Simulation summary

crystal & symmetry & case & functional & result \\
\hline
Pt2Cu5Ni & I4/mmm & - & r2SCAN+rVV10 & D(E) averaged from about 0.4 eV below to about 0.4 eV above E_F 0.786 states/eV per atom; energy of mixing ΔE_mix (reference states: PtNi3 and PtCu3, both in space group Pm-3m) 33.70 meV per atom \\
Sn2CAs4 & Aea2 & - & vdW-DF2 & D(E) averaged from about 0.4 eV below to about 0.4 eV above E_F 0.261 states/eV per atom \\
Sr2Au2Sn & C2/m & - & PBEsol & D(E) averaged from about 0.4 eV below to about 0.4 eV above E_F 0.354 states/eV per atom; ω_max(Γ) of the simulation cell 141.5 cm⁻¹ \\
RuGe2 & I4/mcm & - & r2SCAN & D(E) averaged from about 0.4 eV below to about 0.4 eV above E_F 0.494 states/eV per atom; ω_max(Γ) of the simulation cell 279.7 cm⁻¹; direction-averaged ω_p 5.979 eV; ħω_p,ab 6.151 eV; unscreened plasma frequency along c 5.619 eV; orientation-averaged ρλ product 9.955 10⁻¹⁶ Ω m² \\
1T-NbS2 & - & - & optPBE-vdW & D(E) averaged from about 0.4 eV below to about 0.4 eV above E_F 0.544 states/eV per atom \\
Pt5S3Se5Te2 & P3m1 & -3% biaxial strain in the (0001) plane & LDA & D(E) averaged from about 0.4 eV below to about 0.4 eV above E_F 0.287 states/eV per atom \\
rock-salt InAs & Fm-3m & - & LDA & D(E) averaged from about 0.4 eV below to about 0.4 eV above E_F 0.500 states/eV per atom; ω_max(Γ) of the simulation cell 178.5 cm⁻¹ \\
RhAl & R-3m & - & HSE12 & D(E) averaged from about 0.4 eV below to about 0.4 eV above E_F 0.184 states/eV per atom \\
Pt2Cu2AsPS4 & Cm & - & r2SCAN & D(E) averaged from about 0.4 eV below to about 0.4 eV above E_F 0.149 states/eV per atom; ω_max(Γ) of the simulation cell 441.5 cm⁻¹; energy of mixing ΔE_mix (reference states: PtCuPS2 and PtCuAsS2, both in space group Cmc21) 4.307 meV per atom \\
YScGe2 & Pm & - & PBEsol & D(E) averaged from about 0.4 eV below to about 0.4 eV above E_F 0.526 states/eV per atom; ω_max(Γ) of the simulation cell 241.6 cm⁻¹; energy of mixing ΔE_mix (reference states: ScGe and YGe, both in space group Cmcm) 28.27 meV per atom \\
Hf4S5Te3 & Pm & uniaxial strain ∥ [100]: +1.6% & LDA & D(E) averaged from about 0.4 eV below to about 0.4 eV above E_F 0.169 states/eV per atom \\
MnPSe4 & P-1 & - & HSE06 & D(E) averaged from about 0.4 eV below to about 0.4 eV above E_F 0.269 states/eV per atom; near-E_F spin polarization 14.76 %; highest spin moment of any atom 3.461 μB \\